DFT results

crystal; symmetry; case; functional; remark; result
Ho2Mn2O7; Fd-3m; (211) surface, on: anion; r²SCAN+U; -; H adsorption energy at an anion site -2.58 eV
Ni2ZnGe; Fm-3m; -; r²SCAN; -; "D_calc 8.99 g/cc; energy relative to competing phases 49 meV/atom; cohesive energy (E_coh) 3.87 eV/atom; electronic density of states at the Fermi level N(EF) 0.44 per eV per atom"
MoNbTi; P3m1, no. 156; (112̄0) surface plane; GGA-PBEsol; -; vacuum work function 4.55 eV
AlCrFeO₄; Imma, no. 74; (110) surface plane; RPBE; on (110), C next to Cr, O to Fe; final-state energy EFS for CO₂ dissociation (adjacent fragments, RPBE) 0.93 eV
Be₂S₃Zn; Cc, no. 9; -; r²SCAN; -; "electron effective mass for density of states calculations 0.44 m_0; hole DOS mass 1.39 m_0; minimum energy separation to the next conduction band for states near the CBM 1.03 eV; smallest principal value of the conduction-band effective mass tensor 0.31 m_0; electron effective mass in the heaviest direction 0.78 m_0; energy separation between the CBM and the opposite-spin conduction band edge 0.00 eV"
antiperovskite Ca3SnO; Pm-3m; -; r²SCANh; -; calculated band gap 0.49 eV
VO2Cl; P4/n; -; HSE; -; calculated band gap 2.78 eV
Ba₃O₄Zn; R3̄c, no. 167; -; HSE; -; calculated min. direct gap 3.50 eV
CoGeNi; P6₃/mmc, no. 194; -; r²SCAN; -; bulk modulus B 181 GPa
CTi₃; P6̄m2, no. 187; (0001) surface plane; GGA-PBEsol; -; surface formation energy 2.02 J/m2
MgCd4Be3Te8; P-4; -; r²SCAN+rVV10; -; "D_calc 5.40 g/cc; energy relative to competing phases 25 meV/atom; cohesive energy (E_coh) 2.96 eV/atom"
Ge₂Sb₄Sr₃; Pc, no. 7; -; r²SCANh; -; atomic volume 33.2 Å³/atom